{"compound": "B1 Ga3 In28 O48", "space_group": "#2", "method": "r2SCAN", "shear modulus G [GPa]": 59, "Young modulus [GPa]": 158}
{"compound": "elpasolite-type (NH4)2NaAlF6", "method": "r2SCAN", "shear modulus G [GPa]": 18, "Young modulus [GPa]": 49}
{"compound": "Al2 C3 Hf5", "space_group": "#166", "method": "r2SCAN", "shear modulus G [GPa]": 124, "Young modulus [GPa]": 294}
{"compound": "AgMg15Si16O48", "space_group": "Cmm2", "method": "r2SCAN", "shear modulus G [GPa]": 121, "Young modulus [GPa]": 307}
{"compound": "Co1 Ge4 Ni3", "space_group": "#6", "method": "PBEsol", "shear modulus G [GPa]": 71, "Young modulus [GPa]": 185}
{"compound": "Ge1 Si2 V5", "space_group": "#140", "method": "PBEsol", "shear modulus G [GPa]": 126, "Young modulus [GPa]": 311}
{"compound": "HfTiTa2B4", "space_group": "Pmm2", "method": "r2SCAN", "shear modulus G [GPa]": 197, "Young modulus [GPa]": 467}
{"compound": "Cd1 Sb4 Se7", "space_group": "#12", "method": "r2SCAN+rVV10", "shear modulus G [GPa]": 18, "Young modulus [GPa]": 47}
{"compound": "C1 Ga1 Sc3", "space_group": "#221", "method": "r2SCAN", "shear modulus G [GPa]": 94, "Young modulus [GPa]": 218}
{"compound": "La3 Ni4 Si4", "space_group": "#71", "method": "PBEsol", "shear modulus G [GPa]": 40, "Young modulus [GPa]": 106}
{"compound": "Ir2 O7 Sc2", "space_group": "#227", "method": "r2SCAN", "shear modulus G [GPa]": 98, "Young modulus [GPa]": 258}
{"compound": "B16 Ni7 O32 Sn1", "space_group": "#5", "method": "r2SCAN+U", "shear modulus G [GPa]": 87, "Young modulus [GPa]": 226}